Calculated properties

PtNiCu3 [Imm2], (110) surface, 6.3 Å film
functional: DFT-PBEsol
work function φ: 5.2 eV